First-principles data

HSE12s gives ordered Ta0.5Nb0.5Sn2 in I422, tetragonal (+4.5% biaxial strain in the (110) plane, other dimensions held) a theoretical VBM–CBM gap of 0.0 eV.
rev-vdW-DF2 gives SnP in P-3m1, trigonal a B_0 of 42 GPa.
HSE06 gives Fe3B in I-42m, tetragonal (-2.4% biaxial strain in the (100) plane) (remark: doubtful) a volume of 10 Å3/atom.
r2SCAN+D3(BJ) gives HfSnS2Te2 in P-3m1 (+1% biaxial strain in the (0001) plane) a volume of 27 Å3/atom.
LDA gives Sr2Ge3S8 in C2/m, monoclinic a m_h* (harmonic average over directions) of 0.965 m0.
r2SCANh gives Al2GaIn3As6 in Cm, monoclinic (+1.2% biaxial strain in the (001) plane) a theoretical minimum direct band gap of 1.191 eV and a median optical transition energy of 4.559 eV.
PBEsol predicts that USbAs in P4/nmm, tetragonal has a DOS near E_F (about ±0.2 eV) of 2.292 states/eV per atom, a spin polarization near the Fermi level of 79.01 % and a maximum local spin moment of 1.354 μ_B.
HSE06 gives Sc2SbSe in R-3m, rhombohedral (-1.2% biaxial strain in the (11-20) plane) a DOS near E_F (about ±0.2 eV) of 0.380 states/eV per atom, an average v_F of 6.125 10⁵ m/s, a strain energy E_s of 3.158 meV atom⁻¹ and an average in-plane stress (tensile positive) of -1.923 GPa.
PET-OMAD-S (machine-learned potential) predicts that GaB4AsSb4 in Cm (-3.6% biaxial strain in the (001) plane) has a volume of 18 Å3/atom.
r2SCAN predicts that Sc2YAs3 in I4/mmm, tetragonal has a lattice parameter a of 3.974 Å, a c of 16.77 Å, a mass density of 5.062 g/cm3 and a mean nearest-neighbour distance of 2.746 Å.
HSE06 gives HgFeCd2Te4 in Pmm2, orthorhombic (+2.25% uniaxial strain along [010]) a maximum local spin moment of 3.639 μ_B, a strain energy E_s of 2.255 meV atom⁻¹ and a σ_uniaxial (tensile > 0) of 0.948 GPa.
HSE06 predicts that AlGa4N2As3 in R3m, rhombohedral (at 15 GPa) has a theoretical VBM–CBM gap of 0.0 eV.